Pd₂Sc in C2/m / DFT (r2SCAN) / elastic constant (C11) 195 GPa / elastic constant (C12) 130 GPa / elastic constant (C13) 99.8 GPa / elastic constant (C22) 191 GPa / elastic constant (C23) 105 GPa / elastic constant (C33) 224 GPa
MnWP in Pnma / DFT (r2SCAN) / elastic constant (C44) 111 GPa / elastic constant (C55) 113 GPa / elastic constant (C66) 156 GPa
SnZn₂Sr₂ in C2/m / DFT (r2SCAN) / elastic constant (C44) 31.8 GPa / elastic constant (C55) 21.8 GPa / elastic constant (C66) 27.1 GPa / elastic constant (C15) 0.3 GPa / elastic constant (C25) 1.0 GPa / elastic constant (C35) 6.5 GPa
CrBi₃O₇ in C222₁ / r²SCAN+U / elastic constant (C11) 208 GPa / elastic constant (C12) 83.6 GPa / elastic constant (C13) 93.3 GPa / elastic constant (C22) 215 GPa / elastic constant (C23) 101 GPa / elastic constant (C33) 268 GPa
TiCrAgS₄ in P2/m / DFT (r2SCAN) / elastic constant (C44) 6.6 GPa / elastic constant (C55) 15.9 GPa / elastic constant (C66) 46.2 GPa / elastic constant (C15) -0.7 GPa / elastic constant (C25) 3.7 GPa / elastic constant (C35) 6.3 GPa
SnMgY₂ in P4/mmm / DFT (r2SCAN) / elastic constant (C11) 96.1 GPa / elastic constant (C12) 20.3 GPa / elastic constant (C13) 47.7 GPa / elastic constant (C33) 79.3 GPa / elastic constant (C44) 50.7 GPa / elastic constant (C66) 18.8 GPa
VCr5Ir6 in Immm / DFT (r2SCAN) / elastic constant (C44) 178 GPa / elastic constant (C55) 199 GPa / elastic constant (C66) 181 GPa
ordered ZnIn₀.₅Ga₀.₅ in Cmcm / DFT (r2SCAN) (remark: elastically unstable) / elastic constant (C11) 97.1 GPa / elastic constant (C12) 39.1 GPa / elastic constant (C13) 41.3 GPa / elastic constant (C22) 84.9 GPa / elastic constant (C23) 55.7 GPa / elastic constant (C33) 89.3 GPa
InCa₅Si₂ in I4/mcm / DFT (r2SCAN) / elastic constant (C11) 76.1 GPa / elastic constant (C12) 25.7 GPa / elastic constant (C13) 22.3 GPa / elastic constant (C33) 55.8 GPa / elastic constant (C44) 24.1 GPa / elastic constant (C66) 40.8 GPa
Al₃Zr₂ in P4/m / DFT (r2SCAN) / elastic constant (C11) 197 GPa / elastic constant (C12) 59.0 GPa / elastic constant (C13) 69.4 GPa / elastic constant (C33) 170 GPa / elastic constant (C44) 105 GPa / elastic constant (C66) 63.3 GPa
C₂H₈B₂F₆LiNO in Cmcm / r²SCAN+rVV10 / elastic constant (C44) 13.0 GPa / elastic constant (C55) 12.5 GPa / elastic constant (C66) 10.7 GPa
Mn₁₃Y₁₀C₁₈ in I4̄3m / DFT (r2SCAN) / elastic constant (C11) 301 GPa / elastic constant (C12) 62.1 GPa / elastic constant (C44) 86.1 GPa
Ga₂RuNiCa in I4̄m2 / DFT (r2SCAN) / elastic constant (C11) 145 GPa / elastic constant (C12) 61.8 GPa / elastic constant (C13) 69.8 GPa / elastic constant (C33) 134 GPa / elastic constant (C44) 39.4 GPa / elastic constant (C66) 54.5 GPa
Cu13Ge2 in P-1 / DFT (r2SCAN) / elastic constant (C45) 23.6 GPa / elastic constant (C46) 0.0 GPa / elastic constant (C56) -0.4 GPa
Sn₃CuBa₂ in Fmmm / DFT (r2SCAN) / elastic constant (C11) 97.0 GPa / elastic constant (C12) 16.5 GPa / elastic constant (C13) 32.0 GPa / elastic constant (C22) 63.1 GPa / elastic constant (C23) 14.9 GPa / elastic constant (C33) 101 GPa
BiGeTe₃ in C2/m / r²SCAN+rVV10 / elastic constant (C46) 3.9 GPa